Calculated properties

r²SCAN+SOC gives hexagonal Al4 C8 Sb1 Ti11 in P6̄m2, no. 187 (mid pair) a near-Fermi-level density of states (DOS, window half-width ≈ 0.4 eV) of 0.338 states/eV per atom.
r2SCAN gives a neutral Se-on-S antisite (site 1 of 2) in Cd2Zn2S3Se in Amm2 (32-atom cell, from the pure elements) a formation energy E_f of 0.23 eV.
r²SCAN+D3(BJ)-ATM+SOC gives the (100) surface of SrMg2SnSi in I4mm (9.2 Å film) a work function φ of 3.35 eV.
OFR2 predicts that an Al_Si center in tetragonal C1 La1 Si2 V2 in P4/mmm, no. 123 (1 out of 8) has a near-Fermi-level density of states (DOS, window half-width ≈ 0.4 eV) of 0.634 states/eV per atom.
r2SCAN gives a (110) slab of B2 ScAg in Pm3̄m, no. 221 (12.0 Å thick film) a work function φ of 3.66 eV.
r2SCAN predicts that NbCoGe in Pnma has a formation enthalpy of -0.43 eV atom⁻¹.
r2SCAN predicts that a (100) slab of orthorhombic Co1 Ge1 V1 in Pnma, no. 62 (6.0 Å thick film) has a ⟨d_NN⟩ of 2.310 angstrom, a film thickness t from the outermost nuclear positions of 4.646 angstrom and a shortest interatomic distance of 2.276 angstrom.
PBEsol predicts that hexagonal Al1 Mg6 Zn1 in P6̄m2, no. 187 has a near-Fermi-level density of states (DOS, window half-width ≈ 0.4 eV) of 0.382 states/eV per atom.